compound	case	method	remark	result
α-cristobalite SiO₂(101) surface with a single-silanol density of 4.9 nm⁻²	reaction O-ZnMe* + H → O-Zn(CH2)* + H2 (hydrogen abstraction by a radical; following O-H* + ZnMe2 → O-ZnMe* + CH4; the grafted Zn is bonded to one O of the surface), 1.63 nm² simulation cell	ωB97M-V//r2SCAN+rVV10	not checked against measurements	ΔE_ads before reaction (negative if bound) 0.06 eV; energy of reaction between isolated reactants and isolated products 0.01 eV; reaction energy ΔE, separated reactants → adsorbed products (before desorption) -0.09 eV; product desorption energy 0.10 eV
Si0.5Ge0.5(100)-(2×1), with one Cl on each dimer atom	etch step (*Ge)(*Si)GeCl2 + Cl(g) → (*Si)GeCl3 + *Ge• (Cl• breaking the Ge-Ge back bond; once the site has reacted with 1 Cl2), at a site where one Ge atom starts bonded to Cl at 2.18, Cl at 2.27, Si at 2.44, Ge at 2.53 Å, 1.22 nm² cell	HSE06-D3(BJ)//r2SCAN+rVV10 with a CCSD(T) cluster correction	not checked against measurements; includes the strain of a crowded layer; one random arrangement of the alloy; without the halogen atom's spin-orbit coupling	adsorption energy of the reactant in the initial state, negative when bound -0.13 eV; E(product) − E(separated reactants) -1.89 eV
germanium (100)-(2×1) with a single chlorine on each dimer atom	etch step (*Ge)2(*GeCl)GeCl + Cl2(g) → (*Ge)(*GeCl)GeCl2 + *GeCl (Cl2 breaking the Ge-Ge back bond), in-plane supercell area: 1.28 nm2	r2SCAN+rVV10	not checked against measurements	adsorption energy of the reactant in the initial state, negative when bound -0.19 eV; E(product) − E(separated reactants) -1.59 eV
β-Si₃N₄(0001) with mixed NH₂ (6.0 per nm²) and NH (6.0 per nm²) termination	reaction Hf-N-H* + TiCl4 → Hf-N-TiCl3* + HCl (next cycle's ligand exchange; following N-H* + HfCl4 → N-HfCl3* + HCl and then N-HfCl3* + NH3 → N-HfCl2(NH2)* + HCl and then N-HfCl2(NH2)* + NH3 → N-HfCl(NH2)2* + HCl and then N-HfCl(NH2)2* + NH3 → N-Hf(NH2)3* + HCl; the grafted Hf is bonded to one N and two NH2 of the surface), 1.50 nm² simulation cell	HSE06-D3(BJ)//r2SCAN+rVV10	not checked against measurements	ΔE_ads before reaction (negative if bound) -2.31 eV; energy of reaction between isolated reactants and isolated products -1.13 eV; best-site reaction energy including product desorption, from separated reactants to separated products (best of the sites found) -1.26 eV; reaction energy ΔE, separated reactants → adsorbed products (before desorption) -2.33 eV; product desorption energy 1.21 eV
bare anatase TiO₂(001) surface	etch step CH3F(g) → CH3 (on 1 O) + F (on 1 Ti), with the surface's Ti-O parted (CH3F breaking its C-F bond), in-plane supercell area: 1.28 nm2	r2SCAN+rVV10	not checked against measurements; the surface is metastable, as it has a lower form	adsorption energy of the reactant in the initial state, negative when bound -0.71 eV; E(product) − E(separated reactants) -2.58 eV
hydroxylated monoclinic-phase HfO₂(-111) at 2.3 terminal plus 2.3 bridging OH per nm²	reaction O-H* + Ge2H6 → O-GeH3* + GeH4 (first ligand exchange; GeH3 = germyl), computational cell spanning 1.31 nm^2	r2SCAN+rVV10	not checked against measurements	pre-reaction adsorption energy (negative = energetically favorable) -0.74 eV; E(separated products) − E(separated reactants) -0.10 eV; ΔE (separated reactants → adsorbed products, before desorption) -0.51 eV; gaseous product desorption energy 0.41 eV
adsorbate-free Si(001)-2×1 with SB steps in the rebonded configuration	reaction Ge2H6(g) → Ge2H5* + H* (dissociative adsorption) at the two atoms of the upper terrace's last dimer (bare Si and bare Si), 4.73 nm² simulation cell	RPBE//r2SCAN+rVV10	not checked against measurements; the steps were kept buckled, though a level form with spins is lower in some methods	ΔE_ads before reaction (negative if bound) 0.05 eV; energy of the product relative to the separated reactants -1.71 eV
H-terminated InN(0001)	reaction Ga(C2H5)3(g) + H* → Ga(C2H5)2* + C2H6(g) (exchange with a surface group; the molecule's C atom bonds to the surface group's H atom, and the rest of the molecule stays on the surface) at a surface In atom, three-quarters of the surface atoms H-terminated, A = 1.30 nm² per cell	HSE06-D3(BJ)//r2SCAN+rVV10	not checked against measurements	ΔE_ads before reaction (negative if bound) -1.44 eV; energy of reaction between isolated reactants and isolated products -1.99 eV; reaction energy ΔE, separated reactants → adsorbed products (before desorption) -2.22 eV; product desorption energy 0.23 eV
MgF₂(110)	ligand transfer F* + In(CH3)3 → CH3* + InF(CH3)2, which hands CH3 to a top Mg atom (originally bonded to 5 F), in-plane supercell area: 1.58 nm2	r2SCAN+rVV10	not checked against measurements	adsorption energy of the reactant in the initial state, negative when bound -1.28 eV
hydroxylated m-ZrO₂(-111) with 2.3 terminal OH, 2.3 bridging OH and 2.3 H₂O per nm²	reaction O-H* + MoO2Cl2 → O-MoO2Cl* + HCl (first ligand exchange), computational cell spanning 1.33 nm^2	RPBE//r2SCAN+rVV10	not checked against measurements; includes a rearrangement of the surface; other bonds change too	pre-reaction adsorption energy (negative = energetically favorable) -0.08 eV
H-covered Ge(001)-2×1	reaction SiHCl3(g) + H* → SiHCl2* + HCl(g) (exchange with a surface group; the molecule's Si atom gives one of its own H atoms to the leaving group, and takes the surface's) at a surface Sn atom next to Ge, 2.56 nm² cell	HSE06-D3(BJ)//r2SCAN+rVV10	not checked against measurements	ΔE_ads before reaction (negative if bound) -0.48 eV; energy of reaction between isolated reactants and isolated products 0.15 eV; reaction energy ΔE, separated reactants → adsorbed products (before desorption) -0.01 eV; product desorption energy 0.16 eV
bare hexagonal La₂O₃(0001)	etch step COF2(g) → COF (on 1 La and 1 O) + F (on 3 La), with the surface's La-O formed (COF2 breaking its C-F bond), lateral cell size: 1.20 nm²	RPBE//r2SCAN+rVV10	not checked against measurements; the adsorbed state is a chemically bound adduct; the path starts from an adduct	energy of adsorption before reaction (negative = favourable) -0.89 eV
otherwise clean GaAs(001)-c(4×4)α	reaction H2(g) + Cl* → H* + HCl(g) (exchange with a surface group; the molecule's H atom bonds to the surface group's Cl atom, and the rest of the molecule stays on the surface) at a surface Ga atom, neighbouring As bonded to H, the block's central dimer, 1.28 nm² in-plane cell	r2SCAN+rVV10	not checked against measurements	ΔE_ads before reaction (negative if bound) -0.09 eV; energy of reaction between isolated reactants and isolated products 1.05 eV; reaction energy ΔE, separated reactants → adsorbed products (before desorption) 0.89 eV; product desorption energy 0.16 eV
pristine In₀.₅Ga₀.₅As(110)	etch step HBr(g) → Br (on 1 In) + H (on 1 As) (HBr splitting its H-Br bond, starting over In and As), lateral cell size: 1.46 nm²	RPBE//r2SCAN+rVV10	not checked against measurements; the alloy is an ordered stand-in	energy of adsorption before reaction (negative = favourable) 0.05 eV; E(product) − E(separated reactants) -0.76 eV; energy of the same dissociation from the separated reactants to its lowest product found, which may be bonded otherwise than in the equation -0.87 eV
bare InAs(110)	reaction MeOH → OMe* + H* (dissociative adsorption), 1.57 nm² cell	r2SCAN+rVV10	not checked against measurements	ΔE_ads before reaction (negative if bound) -0.92 eV; energy of the product relative to the separated reactants 0.18 eV; E(product, best site found) − E(separated reactants) -0.17 eV
ZnF₂(110)	ligand transfer F* + Zn(CH3)2 → CH3* + ZnF(CH3), which hands CH3 to a top Zn atom (originally bonded to 5 F), in-plane supercell area: 1.65 nm2	rev-vdW-DF2//r2SCAN+rVV10	not checked against measurements	adsorption energy of the reactant in the initial state, negative when bound -0.60 eV; E_rxn, isolated reactants to isolated products 0.93 eV; reaction energy before product desorption, relative to the separated reactants -0.51 eV; E_des of the gaseous product 1.45 eV; reaction energy from the separated reactants to the separated products, in the surface's lowest form found 0.60 eV